Computed values

Within HSE06-D3(BJ)//r²SCAN+rVV10, the etch step (*Si)SnF3 + HF(g) → *SiH + SnF4(g) (HF breaking the last Sn-Si back bond; once the site has reacted with 2 F2; Sn in place of the reacting Si atom) on (2×1) Si(100) with one fluorine atom chemisorbed on each atom of the surface dimers (simulation box with 1.18 nm² in-plane area) (remark: r2SCAN+rVV10 missed its lab check on barriers) is found to have an E(TS) − E(adsorbed reactants) of 2.06 eV and an energy of the transition state with respect to the infinitely separated reactants of 1.72 eV.
Within RPBE//r²SCAN+rVV10, the reaction O-H* + Hf(MeCp)2Me(OMe) → O-Hf(MeCp)2Me* + MeOH (first ligand exchange) on silanol-terminated SiO$_2$(101) in the α-cristobalite structure, α$_{OH}$ = 4.9 OH/nm² (single silanols only) (slab model with a 1.63 nm² lateral cell) (remark: r2SCAN+rVV10 missed its lab check on barriers) is found to have a surface reaction barrier from the adsorbed reactant, E$_{act}$ of 0.71 eV, an E$_{TS}$ − E(separated reactants) of 1.01 eV, an E$_a$,rev (from adsorbed products) of 0.94 eV and a maximum uphill energy along the full pathway through desorption, from any state to any later one of 1.01 eV.